Computed values

## Sr2P (Fd-3m)
MS-PBEl results
remark: doubtful: it includes the strain energy of another functional's geometry
E_form: -0.9 eV atom⁻¹

## Ir2In3 (P-3m1), (0001) surface, 11.0 Å film
r2SCAN+SOC results
theoretical E_gap: 0.0 eV

## Hf2TaSe6 (C2/m)
rVV10 results
remark: without LO-TO splitting
top zone-centre optical mode: 222 1/cm

## Cd2Zn3O5 (Imm2)
DD-RSH-CAM results
theoretical widest band gap in the vicinity of the Fermi level: 2.422 eV
theoretical electronic gap between occupied and empty levels: 2.422 eV
observed: Cd0.4Zn0.6O (alloy, wurtzite, P63mc): optical gap = 2.95 eV (direct, electrodeposited polycrystalline film, optical transmission)

## MgCd2Cl6, neutral Cl vacancy (next to 1 Cd and 2 Mg) in a sheet, 27 atoms/cell
HSE results
remark: doubtful
electron affinity: 4.1 eV

## Pt3Sn4 (C2/m), (001) surface plane, thickness t = 5.4 Å
r2SCAN+SOC results
remark: doubtful
electronic density of states near the Fermi level (within about 0.2 eV): 0.594 states/eV per atom

## Heusler MnCo2Ge, In at the Ge position, 1 in every 8 substituted
PET-OMat-S (machine-learned potential) results
substitution energy E_sub: 1.2 eV

## La4Bi2AsN2 (C2/m)
r²SCAN results
electronic density of states near the Fermi level (within about 0.4 eV): 0.311 states/eV per atom

## WCo5 (P-62m), (10-10) surface, 11.3 Å film
r²SCAN results
remark: doubtful
E_vac − EF: 4.5 eV

## Y6In2O (Fm-3m), neutral In vacancy, 36-atom supercell, elemental reference states
r²SCAN results
remark: doubtful
E_f: 4.0 eV

## Mn2ZnC (P63/mmc), (10-10) surface, 12.2 Å film
r²SCAN results
specific surface energy: 2.1 J/m²

## Rb3FeO3 (C2/m)
HSE results
theoretical widest band gap in the vicinity of the Fermi level: 3.431 eV
theoretical electronic gap between occupied and empty levels: 3.431 eV
maximum spin magnetic moment on a single atom: 3.848 μB